1. the gas-phase oxidative addition RhCl(CO) + Si2H6 → Rh(SiH3)2Cl(CO): ωB97X-D3(BJ) Hirshfeld charge on the Rh in the first reactant 0.40 e, Si-Si distance (reacting bond in the second reactant) 2.33 Å, Si-Si Mayer bond order (reacting bond in the second reactant) 0.95, Hirshfeld charge on the Si at the reaction site in the second reactant 0.2 e
2. V_Ga + H near the interface of an amorphous HfO2 film on amorphous InGa3Zn2O8, depth in a-InGa3Zn2O8 = 3.0 Å, relative to interface 1: HSE06 (remark: one site in one model; the passivant doesn't stay bonded at the defect; its depth differs with its charge; this method missed its lab check) isotropic O-17 hyperfine coupling of the atom with the most spin (charge state +1) -49.1 MHz
3. wurtzite GaN (P63mc), As on N's site next to a vacancy of Ga, charge -2, spin 1/2, about Cs symmetry, nucleus: Ga with 4 N at 1.87 to 1.98 Å, 3.09 Å from the atom with the most spin, mean of 3 alike: r2SCAN on HSE06 geometries (remark: the isotropic part lacks core polarization; in a test radical the isotropic part was over 25% off the all-electron value) isotropic ⁶⁹Ga hyperfine coupling a -21.0 MHz, axial ⁶⁹Ga hyperfine coupling b (A∥ = a + 2b) 0.54 MHz
4. a free-standing (011) film of 6 cation layers cut from polar orthorhombic (Pca21) HfO2, polar axis c, bare: PBEsol on r2SCAN+rVV10 geometries (remark: not checked against measurements; includes the effect of the field from its faces' net charge; it may have no barrier to the lower form; only metastable) excess energy per surface area (mean of both faces, relative to the crystal) 1.839 J/m², energy relative to the bulk monoclinic (P21/c) phase 770.6 meV per cation
5. H-transfer step from adsorbed BH2OH to the Mo(321) surface, BH2OH* → BHOH* + H*: rev-vdW-DF2 (remark: not checked against measurements) reaction energy (each species adsorbed separately) -0.53 eV
6. N-for-O substitution in amorphous In-Zn oxide with 5 In to every 1 Zn, O site originally coordinated by two Zn at 1.87 and 1.91 Å and one In at 2.03 Å: DD-PBE0 (remark: a learned potential made the glass; not checked against measurements, and a related check on crystals missed; one site in one model) transition level below conduction band (+1/-1) 0.32 eV, transition level above valence band (+1/-1) 2.33 eV
7. SiO2(101) (α-cristobalite, single SiOH: 4.9 nm⁻²), Al atom (bonded to C, and to O of the surface) of intact adsorbed AlMe, adsorbed at an areal density of 0.61/nm²: PBEsol ΔSCF on r2SCAN+rVV10 geometries (remark: not checked against measurements) core-level Al 2p3/2 binding-energy shift (relative to Al bonded to C in gaseous AlMe) -2.29 eV
8. zinc-blende aluminium phosphide, point defect In_Al, charge state q = 0: HSE06 (partly with r2SCAN force constants) + T-matrix and Boltzmann transport (remark: the same calculation in r2SCAN missed its lab check) lattice thermal conductivity at 300 K (1e17 defects/cm³) 105 W/(m K), lattice thermal conductivity at 300 K (1e18 defects/cm³) 99.9 W/(m K), lattice thermal conductivity at 300 K (1e19 defects/cm³) 82.2 W/(m K), lattice thermal conductivity at 300 K (1e20 defects/cm³) 47.1 W/(m K), lattice thermal conductivity at 300 K (1e21 defects/cm³) 16.4 W/(m K)
9. Si adatom on Ni/Si-terminated fluorite NiSi2(110), ideal, unreconstructed surface: r2SCAN (remark: not checked against measurements; this ideal face wouldn't be stable in equilibrium) Vineyard attempt frequency (across [-110]) 8.3 THz, magnitude of the saddle's imaginary frequency (across [-110]) 3.5 THz
10. Ru(cyclo[C(CH2CH2)CHCHCHCH]) adsorbed on Ru(10-11): RPBE//rev-vdW-DF2 (remark: the same calculation in rev-vdW-DF2 missed its lab check) formation energy (against Ru(s), CH4(g) and H2(g)) 7.83 eV
11. thermal ALD of NiSi on Ni/Si-terminated NiSi(111) from Ni(iPr-amd)2, then SiH3Cl, doses: 10 Pa for 2 s then 100 Pa for 10 s, with 5 s purges, iPr-amd: N,N'-diisopropylacetamidinate: a mean-field microkinetic model on r2SCAN+rVV10//rev-vdW-DF2 (worse than guessing on published processes) (remark: this model missed its lab check; growth from the precursor alone may be false; the precursor already loosens a ligand as it lands; the model has no sink for the precursor's carbon, so any that stays limits growth; some by-products' volatility is assumed; no growth of NiSi, with solid Si3N4 favoured; that may be false, as this functional puts deposition too far uphill; not yet steady) net Ni growth per cycle (300 °C) 0.00 atoms/nm², net Si growth per cycle (300 °C) 0.00 atoms/nm²
12. Ruddlesden-Popper Sr2SnO4, stress-free, space group P42/ncm, the ideal Ruddlesden-Popper cell's axes a ≤ b, single domain at 0 K and fixed strain: PBEsol (remark: not checked against measurements) permittivity between fields of ±1 MV/cm (along b) 16.5, polarization induced by 1 MV/cm (along b) 1.37 μC/cm², energy density stored at 1 MV/cm (along b) 0.68 J/cm³
13. S substituting for Ni at the Σ5 (210)[001] symmetric tilt grain boundary in CsCl-type NiAl, 2.73 solute atoms per nm²: PBEsol + Landauer transport (remark: the same calculation in r2SCAN missed its lab check on pure metals' clean boundaries; the solute changed the boundary's structure; may not be converged) specific resistance added to the clean boundary's 0.341 fΩ m², specific resistance 1.12 fΩ m², mean electron reflection probability 53.5 %, Landauer conductance per area 0.4756 ×10¹⁵ S/m²
14. gaseous Mo(C4H6)(CO)2⁻, anion of: (butadiene)dicarbonylmolybdenum: ωB97M-V//ωB97X-D3(BJ) ground-state spin multiplicity 2
15. Al3Ni (Pnma), (011) top surface, current in that plane and perpendicular to [100], single crystal with fully diffuse surfaces: r2SCAN + a Boltzmann size-effect model (remark: not checked against measurements; its bulk resistivity comes from a calculation that missed its lab check) square-wire resistivity at 295 K (5 nm wide) 36.5 μΩ cm, square-wire resistivity at 295 K (10 nm wide) 24.9 μΩ cm, square-wire resistivity at 295 K (20 nm wide) 18.9 μΩ cm
16. copper–rhodium neutral-atom pair in isolation, lowest state found, E(AB) − E(A) − E(B): scalar-relativistic ωB97M-V (remark: not checked against measurements) interaction energy (0.3 Å apart) 8265.5 eV, interaction energy (0.35 Å apart) 5551.8 eV, interaction energy (0.4 Å apart) 3844.1 eV, interaction energy (0.45 Å apart) 2755.4 eV, interaction energy (0.5 Å apart) 2020.8 eV, interaction energy (0.6 Å apart) 1053.1 eV
17. free-standing ZrO2 slab (parent phase: polar orthorhombic Pca21, orientation: (111), cation layers: 5), polar axis: c, adsorbed NH3: 1 per face, cell area: 46 Å²: r2SCAN+rVV10 (remark: not checked against measurements) mean bond length of O bound to 4 cations (at the polarization's positive face) 2.19 Å, mean Bader charge of O bound to 4 cations (at the polarization's positive face) -1.36 e
18. gas-phase dissociative electron attachment e⁻ + IrMeF2 → IrF2 + CH3⁻: CCSD(T)//ωB97X-D3(BJ) (remark: not checked against measurements) thermochemical threshold energy at 0 K 2.49 eV
19. silicon, Te_Si–S_Si complex, charge 0, atom: Te with 3 Si at 2.57 Å and 1 S at 3.21 Å, part of the defect: HSE06 ΔSCF on r2SCAN geometries (remark: such values missed their lab check, which had only other elements; one k-point can split like atoms by about 0.3 eV; less sure, as charge may have moved towards the hole) core-level Te 3d binding-energy shift (relative to Te on Si's site at charge +2) -1.72 eV
20. Al2SrH2 (No. 164), geometry optimized at the r²SCAN level: r2SCAN with spin–orbit coupling + Boltzmann transport with a constant relaxation time (remark: the same calculation in r2SCAN missed its lab check on Hall coefficients for a constant mean free path; the mean Hall coefficient's sign depends on the scattering that is assumed) ordinary weak-field Hall coefficient at 295 K (negative if electron-like) (field along a) -56.4 ×10⁻¹⁰ m³/C, ordinary weak-field Hall coefficient at 295 K (negative if electron-like) (field along c) 126 ×10⁻¹⁰ m³/C, ordinary weak-field Hall coefficient at 295 K (negative if electron-like) (averaged over directions) 4.30 ×10⁻¹⁰ m³/C
21. polar orthorhombic (Pca21) ZrO2 with N on 1.56% of the anion sites and F on 1.56% of the anion sites, fully relaxed (zero stress), Zr32O62NF supercell, single ferroelectric domain, Voigt axes 1 ∥ long lattice vector and 3 ∥ P counted from fluorite: r2SCAN (remark: not checked against measurements) piezoelectric constant d33 -1.5 pm/V, piezoelectric constant d31 -3.7 pm/V, piezoelectric constant d32 -2.9 pm/V, piezoelectric constant d15 -3.7 pm/V, piezoelectric constant d24 8.3 pm/V, piezoelectric constant d33,f of a clamped film (along c) -3.46 pm/V
22. a single Rh adatom on bare TiN(100): rev-vdW-DF2 (remark: the same calculation in r2SCAN+rVV10 missed its lab check on barriers; the program warned about an electronic state) hopping diffusion barrier in the easiest direction 0.418 eV
23. gaseous IrCp(SMe2), name: (cyclopentadienyl)(dimethyl sulfide)iridium: binary-encounter-Bethe (BEB) theory on Hartree-Fock orbitals with an ωB97M-V threshold (remark: not checked against measurements; Hartree-Fock's electronic state may differ from DFT's; a ground state's spin is unsure) electron-impact ionization rate coefficient (Maxwellian electrons, kT = 2 eV) 2.4e-15 m³/s, electron-impact ionization rate coefficient (Maxwellian electrons, kT = 3 eV) 1.2e-14 m³/s, electron-impact ionization rate coefficient (Maxwellian electrons, kT = 5 eV) 5.3e-14 m³/s, electron-impact ionization rate coefficient (Maxwellian electrons, kT = 10 eV) 2.2e-13 m³/s
24. gas-phase dissociative ionization e⁻ + Ti(tBu)Cl3 → TiCl3 + tBu⁺ + 2 e⁻: PBE0-D3(BJ)//ωB97X-D3(BJ) (remark: not checked against measurements) thermochemical threshold energy at 0 K 8.61 eV